{"formula": "In₂Rh₃Mg (1 1 0)", "sg": "P4/mmm, No. 123", "case": "4.5 Å film", "xc": "GGA-PBEsol", "near-Fermi-level density of states (DOS, window half-width ≈ 0.2 eV) [states/eV per atom]": 0.918}
{"formula": "NiRuTi₂Ge₂", "sg": "Pmn2₁, No. 31", "xc": "HSE", "near-Fermi-level density of states (DOS, window half-width ≈ 0.4 eV) [states/eV per atom]": 0.492}
{"formula": "MoTa₅ (1 0 0)", "sg": "C2/m, No. 12", "case": "4.9 Å film", "xc": "MVS", "theoretical bandgap [eV]": 0.0}
{"formula": "Al₂InP₂Sb", "sg": "I4̄m2, No. 119", "xc": "GGA-PBEsol", "stiffness matrix element C13 [GPa]": 51.34, "stiffness matrix element C33 [GPa]": 98.13, "stiffness matrix element C44 [GPa]": 44.57, "Poisson's ratio (Voigt–Reuss–Hill average)": 0.279, "empirically estimated Vickers hardness [GPa]": 5.248, "longitudinal sound velocity vl (polycrystalline) [km/s]": 5.373}
{"formula": "Sn₂Zn₂AsSb₃", "sg": "C2, No. 5", "case": "In atom occupying a Sn lattice site (InSn), 1 in 8", "xc": "GGA-PBEsol", "theoretical ε(lowest unoccupied) − ε(highest occupied) [eV]": 0.000}
{"formula": "TaHfGe (0 0 1)", "sg": "P4/nmm, No. 129", "case": "7.4 Å film", "xc": "GGA-PBEsol", "near-Fermi-level density of states (DOS, window half-width ≈ 0.2 eV) [states/eV per atom]": 1.356}
{"formula": "SnZn₄Au₃Sr₂", "sg": "P4̄m2, No. 115", "case": "neutral Zn vacancy (VZn) (site 2 of 3), 30-atom cell, from the pure elements", "xc": "HSE", "remark": "doubtful: it includes the strain energy of another functional's geometry", "energy of formation [eV]": 0.8}
{"formula": "Al₂GaB₂As₅", "sg": "R3m, No. 160", "xc": "r2SCAN+rVV10", "theoretical largest gap near EF [eV]": 0.487, "theoretical ε(lowest unoccupied) − ε(highest occupied) [eV]": 0.487}